Calculated properties

## 3C-silicon carbide (F-43m, No. 216), B on the Si site, ground-state configuration in each charge state
HSE06 results
remark: not checked against measurements
acceptor ionization energy (0/-): 0.38 eV
pressure dependence of the (0/-1) level above E_V, d(E_T − E_V)/dP: -13 meV/GPa
pressure coefficient of E_C − ε(0/-1): 10 meV/GPa
experiment: SiC (3C, F-43m): defect level above the valence band = 735 meV (for B, acceptor, cubic site, photoluminescence)

## MoO(PhEt) adsorbed on Mo(110), PhEt: ethylbenzene
r2SCAN+rVV10//rev-vdW-DF2 results
remark: the same calculation in rev-vdW-DF2 missed its lab check
energy of formation from Mo(s), CH4(g), H2O(g) and H2(g): 5.04 eV

## initially bare α-Al2O3(0001) with 2.9 × 10¹⁴ O atoms/cm² each replaced by 2 Br, A = 1.37 nm² per surface cell
rev-vdW-DF2//r2SCAN+rVV10 results
remark: a rebuilt layer, which a real surface needn't reach
shift of the vacuum level from the unmodified surface, relative to the potential deep in the slab: 2.85 eV

## Al impurity replacing Zr at the 180° DW on (010) in the polar o-phase (Pca2_1) of ZrO2, tetragonal order retained and polar layers in registry across the DW, defect charge -1, site (0, 0, 0) of the nonpolar reference cell, 1 defect/54 Å² of DW, DW propagation by intra-tetrahedral O displacement
r2SCAN+rVV10 results
remark: not checked against measurements; the wall slides freely from some places; uncorrected for its images' field, which can attract the wall
energy barrier for the DW to step through the point defect, easy direction of motion: 0.115 eV
energy barrier for the domain wall to step through the defect in the harder direction: 0.249 eV
overall energy barrier for the domain wall to pass the defect, easier direction: 0.527 eV
overall activation energy for the domain wall to cross the defect, harder direction: 0.527 eV

## Ru substituting for Sc at the Σ5 (210)[001] symmetric tilt grain boundary in L1_2-Al3Sc, segregation site: most compressed Sc, boundary area per solute atom = 1.12 nm²
r2SCAN results
remark: not checked against measurements
segregation energy from substitutional solution in the Al3Sc bulk (negative when the solute is bound): -0.73 eV

## surface reaction cyclo[C(CH2CH3)(SiI)CHCHCHCH](ads) → EtCp(ads) + SiI(ads) on Ru/Si-terminated RuSi(110) (CsCl structure)
harmonic transition-state theory on r2SCAN+rVV10//rev-vdW-DF2 results
remark: the same calculation in rev-vdW-DF2 missed its lab check on barriers
log10 of the forward rate coefficient in s⁻¹ at 200 °C: 6.2
log10 of the forward rate coefficient in s⁻¹ at 300 °C: 7.5
log10 of the forward rate coefficient in s⁻¹ at 400 °C: 8.4
log10 of the reverse rate constant in s⁻¹ at 300 °C, per site at unit coverages: 7.5

## process HfF2Cl2(g) + e⁻ → HfFCl2(g) + F⁺(g) + 2e⁻
CCSD(T)//ωB97X-D3(BJ) results
remark: not checked against measurements
thermodynamic energy threshold E_thr at 0 K: 24.22 eV

## In4 Pb1 Sr3 (Cmcm, No. 63), r2SCAN-relaxed structure, a < b < c
LAK + Boltzmann transport with a constant relaxation time results
remark: the same calculation in r2SCAN missed its lab check on Hall coefficients for a constant mean free path; the mean Hall coefficient's sign depends on the scattering that is assumed; so anisotropic that a polycrystal's value can lie far from the mean
normal Hall coefficient at 295 K (low field along a, negative for n-type conduction): -18.8 ×10⁻¹⁰ m³/C
ordinary Hall coefficient for B ∥ b and ω_cτ ≪ 1 at 295 K (R_H < 0 for electrons): 19.7 ×10⁻¹⁰ m³/C
normal Hall coefficient at 295 K in a weak magnetic field parallel to c (negative for n-type conduction): 72.9 ×10⁻¹⁰ m³/C
ordinary R_H at 295 K (low-field limit, directional average, negative if electron-like): 24.6 ×10⁻¹⁰ m³/C

## one Mg atom on a free-standing GaSe monolayer missing one Se atom from its upper face
HSE06+rVV10 on r2SCAN+rVV10 geometries results
remark: not checked against measurements; leaving the opening costs more
through-plane migration barrier across the sheet from the deepest site: 1.90 eV

## α-germanium, B at an interstitial site, +1 charge state, 1 × 10²⁰ defects per cm³, excluding phonon scattering by free carriers
PBEsol (partly with r2SCAN force constants) + T-matrix and Boltzmann transport results
remark: the same calculation in r2SCAN missed its lab check on dopants that give free carriers; from a small supercell, whose images affect the defect strongly; the host's gap nearly or wholly closes in this functional; the force constants are rough
κ_lat at 300 K with defect-induced IFC changes alone (defect mass set to zero): 35.4 W/(m·K)

## hydroxylated monoclinic ZrO2(-111) with 4.5 bridging OH nm⁻², reaction O-H* + Hf(MeCp)2Me(OMe) → O-Hf(MeCp)2Me* + MeOH (Hf(MeCp)2Me(OMe) = methoxo(methyl)bis(methylcyclopentadienyl)hafnium), surface cell area 1.33 nm², p = 10 Pa
transition-state theory on r2SCAN+rVV10 results
remark: this method missed its lab check on sticking probabilities; a lower path may exist
log10 of the reverse rate constant in s⁻¹ at 250 °C: 5.6
log10 of the reactive sticking coefficient at 250 °C: 0.0

## isolated neutral Na–Pd atom pair, lowest-lying electronic state obtained
scalar-relativistic r2SCAN results
ΔE from the lowest to the next-lowest electronic configuration found at R = 1.1 Å: 0.32 eV
ΔE from the lowest to the next-lowest electronic configuration found at R = 2 Å: 0.88 eV
ΔE from the lowest to the next-lowest electronic configuration found at R = 2.2 Å: 0.71 eV

## O vacancy with 2 added H atoms near the amorphous Al2O3/amorphous InGa3Zn2O8 interface, 0.7 Å from interface 1 on the amorphous Al2O3 side
HISS results
remark: one site in one model; shallow levels aren't counted; the passivant doesn't stay bonded at the defect; includes a wider rearrangement of the stack
most stable charge state over the full E_F range of the a-InGa3Zn2O8 bandgap: 4 e

## Nb-doped 2H-MoSe2 (P63/mmc, 12.5% of Mo sites substituted, 2.0×10²¹ cm⁻³), layered crystal in bulk form, neutral dopant superlattice, r2SCAN+rVV10 cell parameters of the undoped host, SOC excluded
TASK on r2SCAN+rVV10 geometries results
remark: not checked against measurements
Fermi level position below the VBM in a rigid-band model of the undoped host with the same number of holes: 0.478 eV
rigid-band density of states at the Fermi level of the undoped host at the same hole concentration: 1.4e+22 per eV per cm³

## MIM structure with a monoclinic HfO2(010) dielectric, TiN(001) electrodes and 7.5 × 10¹⁴ cm⁻² of excess O, Ti atom (bonded to 5 N at 1.91 to 2.09 Å; 2.1 Å from the defect's centre; 0.4 Å into the electrode from the electrode's outer plane) at an O vacancy (1.6 Å into the monoclinic HfO2(010) from the electrode's outer plane) in a stack
PBEsol ΔSCF on r2SCAN geometries results
remark: atoms' shifts narrowly missed their lab check; one small model of the interface; a lower structure may be missing
Ti 2p3/2 binding energy relative to the Fermi level, calibrated to one measured line: 455.70 eV
Ti 2p core-level shift (CLS) referenced to the mean binding energy within the electrode in the absence of the defect: 0.13 eV
initial-state Ti 2p CLS vs. the mean electrode-interior line without the defect: -0.13 eV
final-state shift ΔE_final(Ti 2p) from the defect-free electrode-interior average: 0.26 eV

## beryllium- and silicon-codoped wurtzite AlN, with 12.5% and 12.5% of cation sites occupied, respectively, σ = 0, monodomain, single SQS configuration, Al36Be6Si6N48
r2SCAN+rVV10 results
remark: this method missed its lab check
d33: 4.3 pm/V
d31: -1.7 pm/V
d15: -2.0 pm/V
d33,f (clamped film, along c): 3.32 pm/V

## bixbyite indium oxide, Sn on the In site complexed with a missing In atom, at the energy minimum of the migration path
r2SCAN results
remark: a rival form or path lies close; not checked against measurements
P_min (q = -2, E_F at VBM), lowest principal value of the elastic dipole tensor P_ij (P > 0 for expansion): 0.0 eV
second-largest principal value of the elastic dipole tensor P_ij at q = -2 with the Fermi level at the valence band edge (positive sign for expansion): 1.9 eV
highest principal component of the elastic dipole tensor, P_max (charge state -2, Fermi level at the valence band maximum, positive for expansion of the host): 7.4 eV

## GaN with 20.8% cation-site B doping in the layered-hexagonal (h-BN-type) phase, layers held planar, fully relaxed Ga38B10N48 supercell, one special quasi-random structure
HSE06 on r2SCAN+rVV10 geometries results
remark: not checked against measurements
VBM relative to wurtzite, aligned at the anions: 0.02 eV
conduction band edge position relative to the wurtzite conduction band edge, aligned at the anions: -0.53 eV

## uncovered (111) face of rhodium, Cl atom (in Cl3Hf; bonded to Hf) of the adsorbed product of the step HfCl4 → HfCl3* + Cl*, adsorbed at a surface density of 1.01 × 10¹⁴ per cm²
r2SCAN+rVV10 results
remark: the product may have lower forms
Cl–Hf bond length: 2.33 Å
z coordinate relative to the highest non-hydrogen atom of the slab without adsorbate: 3.9 Å

## Be-doped tetragonal (P42/nmc) ZrO2 with Be on 3.12% of cation sites and compensating vacancies on 1.56% of O sites, fully relaxed Zr31BeO63 supercell, one special quasi-random structure
HSE06 on r2SCAN+rVV10 geometries results
remark: not checked against measurements
calculated energy band gap (counting any defect levels): 5.63 eV

## Ir(111)-(2×2)-O (θ = 1/4, fcc sites), Cl atom (in Cl4Ta; bonded to Ta, and to Ir of the surface; Cl-Ta 2.79 Å, Cl-surface Ir 2.37 Å) of reacted TaCl5 (split into Cl4Ta (on Ir and O) and Cl (on Ir)), adsorbed at a surface density of 0.98 × 10¹⁴ per cm²
r2SCAN on r2SCAN+rVV10 geometries results
remark: other products may be lower
net Bader charge of the chlorine atom in the ground state: -0.45 e
net Bader charge of the core-ionized chlorine atom, core-hole charge included: 0.02 e
adsorbate's uptake of Bader electrons in response to core ionisation (overstates the charge transfer): 0.68

## oxygen vacancy with incorporated nitrogen near the interface between amorphous Al2O3 and the amorphous InGaZn4O7 beneath it, 0.4 Å from interface 2 on the amorphous Al2O3 side
HSE06 results
remark: one site in one model
net spin moment, q = 0: 1 μ_B
closest-neighbor bond length of the N atom, to Al, charge state 0: 1.871 Å
IAO charge of the N atom, charge state 0: -0.72 e
largest Hirshfeld-projected spin on any one atom, an N atom, charge state 0: 0.78 μ_B

## tungsten (Im-3m, No. 229), under uniaxial tension along [111], all other stress components relaxed
r2SCAN results
transverse strain along [1-10] at 15% tensile strain: -3.9 %
transverse strain along [1-10] at 17.5% tensile strain: -4.4 %
transverse strain along [1-10] at 20% tensile strain: -4.9 %
transverse strain along [1-10] at 22.5% tensile strain: -5.3 %
transverse strain along [1-10] at 25% tensile strain: -5.8 %
transverse strain along [1-10] at 27.5% tensile strain: -6.4 %

## indium zinc oxide (amorphous, 5 In per 1 Zn), O atom (bonded to 4 In; 3.99 Å from the defect) at interstitial H (charge -1; as H on metal; nearest metals Zn at 1.6 Å, In at 1.9 Å, In at 2.9 Å, Zn at 3.1 Å and In at 3.5 Å)
LAK on r2SCAN geometries results
remark: such values missed their lab check; a learned potential made the glass; usually not the lowest form at this charge
oxygen-17 quadrupolar coupling C_Q: -1.33 MHz